DFT results

Y2InAs in Cmcm by DFT-r2SCAN → B 69 GPa, modulus of rigidity 36 GPa, modulus of elasticity 92 GPa
Zr4PtSi4 in C2/m, No. 12 by DFT-r2SCAN → B 163 GPa, modulus of rigidity 100 GPa, modulus of elasticity 249 GPa
Ba3Au2O6 in C2/m by r2SCAN+rVV10 → B 80 GPa, modulus of rigidity 29 GPa, modulus of elasticity 78 GPa
LiVAs in P4/nmm, No. 129 by DFT-r2SCAN → B 57 GPa, modulus of rigidity 41 GPa, modulus of elasticity 98 GPa
Sc2PtSn in P21/m, No. 11 by DFT-r2SCAN → B 103 GPa, modulus of rigidity 49 GPa, modulus of elasticity 127 GPa
KUO3 in Pm-3m, No. 221 by r2SCAN+U → B 146 GPa, modulus of rigidity 72 GPa
wurtzite CdSe in P63mc by r2SCAN+rVV10 → B 54 GPa, modulus of rigidity 14 GPa, modulus of elasticity 39 GPa [experiment: bulk modulus 53.7 GPa (wurtzite), shear modulus 15.3 GPa, Young's modulus 42 GPa]
silicon dioxide (SiO2) in I-4m2, No. 119 by DFT-r2SCAN → B 70 GPa, modulus of rigidity 35 GPa, modulus of elasticity 89 GPa [experiment: SiO2 (amorphous): Young's modulus 76 GPa (293 K); SiO2 (amorphous, fused quartz): bulk modulus 36.9 GPa (293 K); SiO2 (amorphous, fused silica): shear modulus 31.2 GPa (listed as c44 of the isotropic solid)]
Co2TaAl in Fm-3m, No. 225 by DFT-r2SCAN → B 215 GPa, modulus of rigidity 121 GPa, modulus of elasticity 305 GPa
Ti2NiP2 in Pmn21, No. 31 by DFT-r2SCAN → B 172 GPa, modulus of rigidity 95 GPa, modulus of elasticity 240 GPa
KAgPdF6 in P312, No. 149 by r2SCAN+rVV10 → B 29 GPa, modulus of rigidity 9 GPa, modulus of elasticity 25 GPa
Ca3YSb3 in R3c, No. 161 by r2SCAN+rVV10 → B 48 GPa, modulus of rigidity 31 GPa, modulus of elasticity 76 GPa
BeP2O6 in P61 by r2SCAN+rVV10 → B 25 GPa, modulus of rigidity 29 GPa, modulus of elasticity 63 GPa
Sr4SiI4 in C2/m, No. 12 by r2SCAN+rVV10 → B 18 GPa, modulus of rigidity 10 GPa, modulus of elasticity 26 GPa